DFT results

r2SCAN run on Ir (Fm3̄m, #225), B at a vacancy trap site, B at a site neighboring 5 Ir (remark: rough, from a coarse k-mesh) finished: defect relaxation volume = 0.6 Å³
RPBE ΔSCF on r²SCAN+rVV10 geometries run on Mo(110) (clean surface), C atom (bonded to 2 O, and to 2 Mo of the surface) of intact adsorbed CO2, θ = 0.89 nm⁻² (remark: at best metastable, as a reacted form is lower) finished: C 1s binding energy (referenced to the Fermi level, calibrated to one measured line) = 285.55 eV
rev-vdW-DF2 run on reaction cyclo[CH(SiH)CHCHCHCH]* → cyclo[CH(Si)CHCHCHCH]* + H* on Si-terminated C49-TiSi2(021) (axes a < c < b) (remark: not checked against measurements) finished: energy of reaction with all species adsorbed separately = -0.08 eV
RPBE//rev-vdW-DF2 run on splitting of chemisorbed WO₂F₂ into adsorbed WO₂F and a fluorine adatom on Si-terminated WSi₂(112) with the tetragonal structure (remark: the barrier may be too low, as DFT didn't follow the whole path) finished: forward activation barrier from the adsorbed reactant = 0.46 eV, apparent activation barrier, referenced to the gas-phase reactant = -1.34 eV
LAK on r²SCAN geometries run on amorphous mixed oxide of indium, gallium and zinc in the atomic proportions 1:4:1, O atom (of those within 4 Å) whose 1s level changes most at an O vacancy (charge 0) (remark: such values missed their lab check; a learned potential made the glass; some sites include a lasting rearrangement of the glass) finished: average absolute ¹⁷O quadrupole coupling constant C_Q for 8 sites = 4.62 MHz, minimum magnitude of the ¹⁷O quadrupolar coupling constant C_Q over 8 sites = 2.50 MHz, largest absolute ¹⁷O quadrupole coupling constant C_Q among 8 sites = 6.75 MHz, SD (1σ) of abs(C_Q) for ¹⁷O over 8 sites = 1.29 MHz
r²SCAN-D4//PBE0-D3(BJ) run on gas-phase reaction Nb(OEt)5 → NbH(OEt)4 + MeCHO (remark: not checked against measurements; the saddle lies below the separated products) finished: single-step barrier height in enthalpy at 298 K = 167.0 kJ mol⁻¹
ωB97M-V//ωB97X-D3(BJ) run on gas-phase dissociation GaMeCl2 → GaMeCl + Cl (remark: not checked against measurements) finished: 0 K bond dissociation energy = 4.38 eV
r²SCAN+rVV10 run on Pca2₁ HfO₂ with 12.5% Ce on the cation sites, (111) epitaxial film, +2% biaxial strain, alloy modeled by one Hf₂₈Ce₄O₆₄ SQS (remark: not checked against measurements) finished: orientationally averaged static dielectric constant, clamped cell = 26.0, ε_⊥ (static, normal to the film plane, fixed strain) = 24.1, average high-frequency dielectric constant ε_∞ = 5.02, ε_11^S (static, a = long axis) = 22.1, static dielectric constant along b at fixed strain = 27.9, ε_c at fixed strain (static, polar axis) = 28.1
ωB97M-V//ωB97X-D3(BJ) run on gaseous Re(O)Me, name: methyloxorhenium (remark: the singlet is spin-contaminated, so the true gap is probably about twice this) finished: ΔE_elec(singlet − triplet) = 0.30 eV
B2GP-PLYP-D3(BJ)//ωB97X-D3(BJ) run on H atom loss from gaseous CHI to form CI (remark: not checked against measurements; a ground state's spin is unsure) finished: 0 K bond dissociation energy = 3.38 eV
PBEsol on rescaled r²SCAN geometries run on IrAl (Pm-3m), free-standing 0.64 nm thick (110) film, 3 atomic layers, with 7.9 H atoms/nm² adsorbed in an ordered layer on the top face finished: Fermi-level DOS normalized per conductor atom = 0.546 states/(eV atom)
rev-vdW-DF2//r²SCAN+rVV10 run on hydroxylated α-cristobalite SiO₂(101) with 4.9 single silanols per nm², etch step (*CH2)2(*O)SiF + HF(g) + H2O(g) → (*CH2)(*O)SiF2 + *CH3 + H2O(g) (HF breaking the Si-C back bond, with H2O as the proton's relay; CH2 in place of two of the site's O neighbours), A = 1.63 nm² per surface cell (remark: r2SCAN+rVV10 missed its lab check on barriers) finished: ΔE‡ relative to the adsorbed state = 2.19 eV, E_TS − E_separated reactants = 0.91 eV, backward barrier from the adsorbed product state = 2.23 eV
r²SCAN+rVV10//rev-vdW-DF2 run on PH₂ adsorption on Ni-terminated δ-Ni₂Si(100), axes ordered b < a < c (remark: the same calculation in rev-vdW-DF2 missed its lab check) finished: formation energy ΔE_f with respect to gaseous PH₃ and H₂ = -1.85 eV
rev-vdW-DF2 run on H atom transfer from adsorbed CH₃CH₂CH₂CH₃ to the Al-terminated θ-CuAl₂(001) surface, leaving CH₃CH₂CH₂CH₂* (remark: this method missed its lab check) finished: forward activation barrier from the adsorbed reactant = 1.44 eV, apparent activation barrier, referenced to the gas-phase reactant = 1.08 eV
rev-vdW-DF2//r²SCAN+rVV10 run on otherwise clean Ge(001)-2×1, reaction SiH2* → Si* + H2(g) (elimination from an adsorbed fragment; the group's H leaves with one of its own H atoms) bridging neighbouring atoms of two dimers in one row (Ge and Ge), 2.56 nm² cell (remark: not checked against measurements) finished: energy barrier = 1.79 eV, backward barrier from the adsorbed products = 0.91 eV
LAK + defect scattering theory run on Al₃Ta (I4/mmm, #139), vacant Al site (VAl), Al(4d) site in the D0_22 phase (remark: not checked against measurements; only the initial slope, as a whole at.% may add far less; may not be converged with the cell's size; spin-orbit coupling would change it) finished: Δρ_0,avg/c in the dilute limit = 49.1 μΩ cm per at.%